Calculated properties

r²SCAN predicts that Na substituting for Ti in baddeleyite-type TiO2 [P21/c] (1 in 8) has a total spin magnetic moment of the cell of 3 μB and a max. atomic spin moment m_s of 0.683 μB.
rVV10 gives a Br substitutional on S (site 6 of 10) in ZrTi2Sn2S10 (zirconium titanium tin sulfide) [No. 156] (1 in every 30 substituted) (remark: doubtful: the moment doesn't fit the electron count, so bands are partly filled on this k-mesh) a total spin magnetic moment of the cell of 0.552 μB and a max. atomic spin moment m_s of 0.046 μB.
PBEsol predicts that a Cd substitutional on Al in johachidolite AlCaB3O7 (1 in every 4 substituted) has a total spin magnetic moment of the cell of 1 μB and a max. atomic spin moment m_s of 0.182 μB.
GAM gives a neutral I self-interstitial in KGeO6I [No. 149] (54-atom host supercell) (remark: doubtful: the moment doesn't fit the electron count, so bands are partly filled on this k-mesh) a total spin magnetic moment of the cell of 0.710 μB and a max. atomic spin moment m_s of 0.052 μB.
r²SCAN predicts that a neutral Ni-on-Se antisite defect in NiSe2V2O10 [No. 2] (30-atom host supercell) has a total spin magnetic moment of the cell of 4.001 μB and a max. atomic spin moment m_s of 1.596 μB.
PBEsol gives a neutral H interstitial in CaRuO4 (calcium ruthenium oxide) [No. 141] (48-atom host supercell) a total spin magnetic moment of the cell of 1 μB and a max. atomic spin moment m_s of 0.804 μB.
BLYP predicts that an Ag substitutional on Ca in CaO (calcium oxide) (1 in every 27 substituted) has a total spin magnetic moment of the cell of 1 μB and a max. atomic spin moment m_s of 0.295 μB.
r²SCAN+rVV10 gives a Co substitutional on Se in beta-InSe (Co doping level: 6.25%) (remark: doubtful) a total spin magnetic moment of the cell of 1.001 μB and a max. atomic spin moment m_s of 1.729 μB.
optB88-vdW predicts that an As substitutional on O in double perovskite La2MgGeO6 (1 in every 18 substituted) (remark: doubtful) has a total spin magnetic moment of the cell of 0.125 μB and a max. atomic spin moment m_s of 0.056 μB.
rVV10 predicts that a neutral Ga-site vacancy (site 1 of 4) in ordered GaSe0.75S0.25 [No. 31] (32-atom host supercell) (remark: doubtful) has a total spin magnetic moment of the cell of 0.161 μB and a max. atomic spin moment m_s of 0.018 μB.
r²SCAN+rVV10 gives a Pb substitutional on In (site 1 of 4) in ordered In0.5Ga0.5Se0.875Te0.125 [No. 6] (1 in every 8 substituted) (remark: doubtful) a total spin magnetic moment of the cell of 0.185 μB and a max. atomic spin moment m_s of 0.033 μB.
AM05 gives a Mo substitutional on Ga in 3R-GaCuO2 (Mo doping level: 14.3%) a total spin magnetic moment of the cell of 3 μB and a max. atomic spin moment m_s of 2.339 μB.
PBEsol predicts that an Al substitutional on Ru in Ba2LaRuO6 (barium lanthanum ruthenium oxide) [No. 148] (1 in every 4 substituted) (remark: not the ground state) has a total spin magnetic moment of the cell of 7 μB and a max. atomic spin moment m_s of 1.258 μB.
HSE03 gives Al substituting for Ga (4-fold site) in SrFeGa4 [Pmma] (1 in 16) (remark: doubtful: a label or description may not fit the structure that was computed) a total spin magnetic moment of the cell of 7.834 μB.
r²SCAN gives a neutral F interstitial in Mg5MnS6 [C2/m] (36-atom cell) a total spin magnetic moment of the cell of 14 μB and a max. atomic spin moment m_s of 4.481 μB.
r²SCAN gives Cd substituting for Fe (next to 8 Fe) in Fe3Al [Fm-3m] (1 in 24) (remark: doubtful) a total spin magnetic moment of the cell of 57.04 μB.
r²SCAN predicts that a vanadium substitutional on Cd in CdIn2O4 (cadmium indium oxide) [No. 141] (1 in every 4 substituted) (remark: doubtful: the moment doesn't fit the electron count, so bands are partly filled on this k-mesh) has a total spin magnetic moment of the cell of 2.111 μB and a max. atomic spin moment m_s of 1.659 μB.
EV93 predicts that a neutral Sn-on-I antisite (4-fold site) in HgTl2SnI4 [C2/m] (24-atom cell) (remark: doubtful) has a total spin magnetic moment of the cell of 0.993 μB and a max. atomic spin moment m_s of 0.251 μB.
OFR2 gives a S substitutional on O (next to 1 P) in serrabrancaite (H2MnPO5) (1 in every 20 substituted) (remark: not the ground state) a total spin magnetic moment of the cell of 16 μB and a max. atomic spin moment m_s of 3.697 μB.
PBEsol+SOC predicts that a Si substitutional on Al (site 2 of 5) in Al5Ga3N7P [No. 156] (1 in every 15 substituted) (remark: doubtful) has a total spin magnetic moment of the cell of 0.442 μB and a max. atomic spin moment m_s of 0.018 μB.
mTASK gives a neutral C-on-N antisite in HgC4N2H4Br2 [C2/m] (26-atom cell) a total spin magnetic moment of the cell of 1 μB and a max. atomic spin moment m_s of 0.365 μB.
rMGGAC gives a neutral H interstitial in RbBe2F5 (rubidium beryllium fluoride) [No. 5] (32-atom host supercell) a total spin magnetic moment of the cell of 1 μB and a max. atomic spin moment m_s of 0.392 μB.
r²SCAN predicts that a neutral Ba self-interstitial in Ba2ScRuO6 (barium scandium ruthenium oxide) [No. 225] (30-atom host supercell) (remark: not the ground state) has a total spin magnetic moment of the cell of 7 μB and a max. atomic spin moment m_s of 1.642 μB.
r²SCAN predicts that a neutral Mn self-interstitial in Ca5MnSe6 (calcium manganese selenide) [No. 12] (36-atom host supercell) has a total spin magnetic moment of the cell of 18.07 μB and a max. atomic spin moment m_s of 4.580 μB.
HSE06 predicts that a Cr substitutional on Al in AlB2 (aluminum boride) [No. 191] (Cr doping level: 12.5%) (remark: doubtful) has a total spin magnetic moment of the cell of 2.526 μB and a max. atomic spin moment m_s of 2.639 μB.
LDA+U predicts that a neutral O self-interstitial in fluorite PuO2 (24-atom host supercell) has a total spin magnetic moment of the cell of 30 μB and a max. atomic spin moment m_s of 4.325 μB.
PBEsol predicts that a Ga substitutional on C in SiC2N4 [No. 224] (1 in every 16 substituted) has a total spin magnetic moment of the cell of 1 μB and a max. atomic spin moment m_s of 0.219 μB.
v2-sregTM predicts that a Pt substitutional on Ta in pyrochlore Ta2Ca2O7 (1 in every 8 substituted) has a total spin magnetic moment of the cell of 1.004 μB and a max. atomic spin moment m_s of 0.146 μB.
SOGGA gives an In substitutional on Zn in MnZn2PN4 [No. 42] (1 in every 8 substituted) (remark: doubtful) a total spin magnetic moment of the cell of 0.001 μB and a max. atomic spin moment m_s of 3.709 μB.
LDA gives a neutral H-site vacancy (site 2 of 3) in ordered Rb0.5K0.5MgH3 [No. 123] (40-atom host supercell) a total spin magnetic moment of the cell of 1 μB and a max. atomic spin moment m_s of 0.036 μB.
PBEsol gives a N substitutional on O (site 2 of 4) in SiO2 [No. 51] (1 in every 24 substituted) a total spin magnetic moment of the cell of 1 μB and a max. atomic spin moment m_s of 0.554 μB.
r²SCAN predicts that Ga substituting for In (site 2 of 2) in ScIn2CrO6 [R3] (1 in 8) has a total spin magnetic moment of the cell of 12 μB and a max. atomic spin moment m_s of 2.587 μB.